Computed values

Calculations on ordered Ge0.75Si0.25 (No. 187) (+3% uniaxial strain along [0001]) with GFN1-xTB (tight binding) yield an E(ε) − E(0) of 7.334 meV/atom and a σ (uniaxial, tension positive) of 3.246 GPa.

Calculations on the nickel manganese selenide NiMn2Se4 (No. 227) (+1.5% uniaxial strain along [001]) with DFT-LDA (remark: doubtful) yield a density of states N(E) averaged over approximately E_F ± 0.4 eV of 0.624 states/eV per atom, a spin polarization near E_F of 13.30 % and a maximum local spin moment of 3.312 μB.